DFT results

Compound; Symmetry; Theory; Result
Ta4Nb3Ru; P4/mmm, #123; DFT (r2SCAN); product of resistivity and electron mean free path along the least favourable axis 17.7 ×10⁻¹⁶ Ω m²
BaMg3Rh2; P6/mmm; DFT (r2SCAN); product of resistivity and electron mean free path along the least favourable axis 36.5 ×10⁻¹⁶ Ω m²
Ba2AuGa3; Fmmm, #69; DFT (r2SCAN); product of resistivity and electron mean free path along the least favourable axis 65.9 ×10⁻¹⁶ Ω m²
AuInSn; Pnma, #62; DFT (r2SCAN); product of resistivity and electron mean free path along the least favourable axis 16.3 ×10⁻¹⁶ Ω m²
La4Pd3Au; Pmm2, #25; DFT (r2SCAN); product of resistivity and electron mean free path along the least favourable axis 21.6 ×10⁻¹⁶ Ω m²
SrCu4As3; P4/mmm; DFT (r2SCAN); product of resistivity and electron mean free path along the least favourable axis 20.1 ×10⁻¹⁶ Ω m²
TiMn2Pt3; Cmmm, #65; DFT (r2SCAN); "product of resistivity and electron mean free path along the least favourable axis 20.5 ×10⁻¹⁶ Ω m²; spin polarisation of the current -4 %"
NbMn2Al5; I4/mmm, #139; DFT (r2SCAN); "product of resistivity and electron mean free path along the least favourable axis 27.7 ×10⁻¹⁶ Ω m²; spin polarisation of the current -8 %"
Y3NbPd12; P4/mmm, #123; DFT (r2SCAN); product of resistivity and electron mean free path along the least favourable axis 38.6 ×10⁻¹⁶ Ω m²
Ag4SnTe5; I4/m, #87; r²SCAN+rVV10; product of resistivity and electron mean free path along the least favourable axis 17.8 ×10⁻¹⁶ Ω m²
ScHfRh2; P4/mmm, #123; DFT (r2SCAN); product of resistivity and electron mean free path along the least favourable axis 13.9 ×10⁻¹⁶ Ω m²
Zr4CN3; R-3m, #166; DFT (r2SCAN); product of resistivity and electron mean free path along the least favourable axis 12.1 ×10⁻¹⁶ Ω m²